According to DFT (r2SCAN), the Cu-Cl complex (substitutional Cu and off-center substitutional Cl on two Ru sites) in Ru [P6_3/mmc, no. 194] (96-site supercell, pair separation 3.68 Å, lattice-site separation 4.27 Å, 3 common host neighbors, Cl coordinated by 3 Ru) (remark: this method missed its lab check on indium's pairs in Cu and Ag; may include binding to the vacancy beside Cl) has a binding energy Eb (positive values indicate an attractive interaction) of -0.051 eV. At the DFT (r2SCAN) level, the C-N pair (C off-centre on a vacant Ni site and N off-centre on a vacant Ni site) in NiSi [Pnma] (MnP type structure, 96-site supercell, 2.80 Å apart, on lattice sites 2.65 Å apart, sharing no host neighbours, C beside 4 Si, N beside 3 Si and 1 Ni) (remark: not checked against measurements; may include binding to the vacancies beside the guests; the interaction reaches far, so further shells and periodic images may matter) shows a binding energy Eb (positive values indicate an attractive interaction) of 1.277 eV.